Compound	Symmetry	Functional	Bulk modulus [GPa]
NbRu8	I4/mmm	PET-MAD-S 1.6 (machine-learned potential)	248